DFT-HSE06 gives Cs4ZnSnBi2Te2 [P-4m2, No. 115] a formation energy from the elements of -0.51 eV per atom.

DFT-r2SCAN gives Cs5SnP3 [P21/c] a compression modulus of 18 GPa.